With PBE+D3(BJ), we obtain for RbGeBr2I (P4/mmm) (remark: without LO-TO splitting) a highest-frequency Γ mode without LO–TO splitting of 77 cm^-1.